r2SCAN, for the best-conducting or the mean polarisation run on Sc3NiC4 (Immm), wavelength: 550, thickness: 10 finished: lowest plasmon resonance energy (max-conductivity or avg. polarization) = 13.13 eV